Computed values

* Zr2Mg (R-3m, #166), r2SCAN structure: r2SCAN+SOC + Boltzmann transport with a constant mean free path (remark: the same calculation in r2SCAN missed its lab check; the mean Hall coefficient's sign depends on the scattering that is assumed; so anisotropic that a polycrystal's value can lie far from the mean) ordinary low-field Hall coefficient R_H for B ∥ a at 295 K (negative for electrons) -3.18 ×10⁻¹⁰ m³/C, ordinary Hall resistivity per unit field ρ_H/B at 295 K for weak B along c (negative for electron-like conduction) -4.48 ×10⁻¹⁰ m³/C, 295 K ordinary Hall coeff. (low field, avg. over directions, − for electrons, + for holes) -3.61 ×10⁻¹⁰ m³/C
* NbVP (Pnma), r2SCAN structure, axes b < a < c: r2SCAN+SOC + Boltzmann transport with a constant relaxation time (remark: the same calculation in r2SCAN missed its lab check on Hall coefficients for a constant mean free path) ordinary low-field Hall coefficient R_H for B ∥ a at 295 K (negative for electrons) -3.02 ×10⁻¹⁰ m³/C, normal Hall coefficient at 295 K (low field along b, negative for n-type conduction) -2.70 ×10⁻¹⁰ m³/C, ordinary Hall resistivity per unit field ρ_H/B at 295 K for weak B along c (negative for electron-like conduction) -2.11 ×10⁻¹⁰ m³/C, 295 K ordinary Hall coeff. (low field, avg. over directions, − for electrons, + for holes) -2.61 ×10⁻¹⁰ m³/C
* SnAuNa (Pnma, #62), r2SCAN structure, axes b < a < c: LAK + Boltzmann transport with a constant mean free path (remark: the same calculation in r2SCAN missed its lab check) ordinary low-field Hall coefficient R_H for B ∥ a at 295 K (negative for electrons) 1.83 ×10⁻¹⁰ m³/C, normal Hall coefficient at 295 K (low field along b, negative for n-type conduction) -4.43 ×10⁻¹⁰ m³/C, ordinary Hall resistivity per unit field ρ_H/B at 295 K for weak B along c (negative for electron-like conduction) -4.38 ×10⁻¹⁰ m³/C, 295 K ordinary Hall coeff. (low field, avg. over directions, − for electrons, + for holes) -2.33 ×10⁻¹⁰ m³/C
* Li2Si (R-3m), r2SCAN structure: PBEsol + Boltzmann transport with a constant relaxation time (remark: the same calculation in r2SCAN missed its lab check on Hall coefficients for a constant mean free path; so anisotropic that a polycrystal's value can lie far from the mean) ordinary low-field Hall coefficient R_H for B ∥ a at 295 K (negative for electrons) -3.79 ×10⁻¹⁰ m³/C, ordinary Hall resistivity per unit field ρ_H/B at 295 K for weak B along c (negative for electron-like conduction) -0.780 ×10⁻¹⁰ m³/C, 295 K ordinary Hall coeff. (low field, avg. over directions, − for electrons, + for holes) -2.79 ×10⁻¹⁰ m³/C